DFT results

Crystal; Case; Method; Remark; Total reaction energy per atom removed [eV]
amorphous form of HfF4; reaction Hf* + 4 F* + 4 CH4(g) → Hf vacancy + Hf(CH3)4(g) + 4 HF(g) at a top Hf atom (originally bonded to 6 F), in-plane supercell area: 1.39 nm2; r2SCAN+rVV10; "this method missed its lab check on which materials etch; one site of one small amorphous model"; 12.85
LiF(100); reaction Li* + F* + Sn(acac)2(g) → Li vacancy + Li(acac)(g) + SnF(acac)(g) at a top Li atom (originally bonded to 5 F), 1.18 nm² cell; RPBE//r2SCAN+rVV10; r2SCAN+rVV10 missed its lab check on which materials etch; 2.02